DFT results

Compound & Symmetry & Functional & Result \\
\hline
cyclopentadienylzirconium tribromide (ZrC5H5Br3) & P-1, triclinic & r2SCAN+rVV10 & elastic constant C44 10.4 GPa; elastic constant C55 10.5 GPa; elastic constant C66 5.4 GPa; elastic constant C14 0.5 GPa; elastic constant C15 -1.4 GPa; elastic constant C16 1.2 GPa \\
IrSnTi & Cm, monoclinic & r2SCAN & mean net atomic charge of Ti from Bader analysis 1.49 e; mean net atomic charge of Ir from Bader analysis -1.79 e; mean net atomic charge of Sn from Bader analysis 0.30 e \\
Cl6Cs2NaRu & P-3m1, trigonal & r2SCAN+rVV10 shifted to the HSE06 gap & refractive index at 589 nm (E ⊥ c) 1.96; refractive index at 589 nm for light polarized along c 1.82 \\
Ti3Fe8Si & R3m & r2SCAN & maximum ρλ over the transport axes 17.5 ×10⁻¹⁶ Ω m²; transport spin polarisation 0.0 % \\
CuH4KSr & P21/m, monoclinic & r2SCAN & formation energy per atom -0.42 eV per atom \\
CuO7P2Pd & C2/c, monoclinic & r2SCAN & effective valence band density of states (300 K) 2e+20 per cm³; valence-band separation Ev1 − Ev2 within the VBM spin channel 0.01 eV; energy spacing ΔE between the α- and β-spin valence-band tops 0.05 eV \\
Na3U2TiS6 & C2/m & r2SCAN & formation energy per atom -1.69 eV per atom \\
Ba4TiAs4 & P-43n & r2SCAN+SOC & VB spin splitting 3 meV; spin-splitting energy ΔE (CB) 0.00 meV \\
Ir2Si2Zr & I4/mmm, tetragonal & r2SCAN & Fermi-level DOS projected onto Zr 4d orbitals (per eV per Zr atom) 0.69; Fermi-level DOS projected onto Ir 5d orbitals (per eV per Ir atom) 0.24; Fermi-level DOS projected onto Si 3p orbitals (per eV per Si atom) 0.10 \\
Nb3Ti4 & I4/mmm, tetragonal & r2SCAN & DOS at the Fermi level 1.21 per eV per atom \\
cubic Laves phase Ir2Tm & - & r2SCAN & free-carrier plasma frequency 2.62 eV; root mean square (RMS) electron velocity on the Fermi surface 2.89 ×10⁵ m/s; ρ0 × λ 23.7 ×10⁻¹⁶ Ω m² \\
Mn8TiZr3 & P1, triclinic & r2SCAN & shear modulus G 72.4 GPa; modulus of elasticity in tension 167 GPa; Poisson ratio 0.16; mass per unit volume 6.56 g/cm³; bulk modulus (K) 80.8 GPa; universal anisotropy index A^U 0.06 \\